DFT results

Task: estimate the OFR2 result for As2B3Sb (I-4m2) ((001) in-plane biaxial strain of +1%).
Answer: energy relative to the unstrained cell 2.358 meV/atom and mean in-plane stress, positive in tension 2.540 GPa

Task: estimate the BEEF-vdW result for Ag5FH4 (C2/m).
Answer: density of states within about 0.2 eV of the Fermi level 0.092 states/eV per atom

Task: estimate the rVV10 result for Te4Ti3Zr3 (Amm2) (-1% [100] uniaxial strain).
Answer: lowest optical phonon at the zone centre (negative if imaginary) 60.11 cm⁻¹

Q: What does DFT-HSE06 give for CdSi2SrZn2 (P-3m1)?
A: The lowest optical phonon at the zone centre (negative if imaginary) is 71.19 cm⁻¹.